[DFT (r2SCAN)] InGaAs2(001) covered by Ni5Ga3: interfacial energy σ = 1.00 J/m²
[DFT (r2SCAN)] 4H-SiC(0001) covered by PtZn: interfacial energy σ = 1.27 J/m²
[DFT (r2SCAN)] N-terminated diamond(100) covered by Zr3Au: interfacial energy σ = 1.52 J/m²
[DFT (r2SCAN)] Si(111) covered by Er3Si5, with Ca segregation: interfacial energy σ = -0.17 J/m²
[DFT (r2SCAN)] CdZnTe2(110) covered by TiN: interfacial energy σ = 1.85 J/m²
[DFT (r2SCAN)] Pd on AlGaSb2(110): interfacial energy σ = -2.58 J/m²
[DFT (r2SCAN)] Hf2Au on AlSb(001): interfacial energy σ = 0.76 J/m²
[DFT (r2SCAN)] N-terminated diamond(110) covered by NbC: interfacial energy σ = 6.56 J/m²
[DFT (r2SCAN)] β-Ga2O3(100) covered by YSe: interfacial energy σ = -2.38 J/m²
[DFT (r2SCAN)] Si(110) covered by Pt: interfacial energy σ = -4.36 J/m²
[DFT (r2SCAN)] Si(110) covered by ZrSi2, with P segregation: interfacial energy σ = 1.03 J/m²
[DFT (r2SCAN)] AlN(0001) covered by PtIn2: interfacial energy σ = 2.13 J/m²